First-principles data

Task: estimate the r2SCAN+rVV10 result for amorphous Ge48Se32S20 (remark: a learned potential made the glass).
Answer: material density 4.325 g cm⁻³, tensile modulus 29.8 GPa, average atomic coordination 2.94, average bond length d_avg 2.446 Å and energy of formation -0.148 eV per atom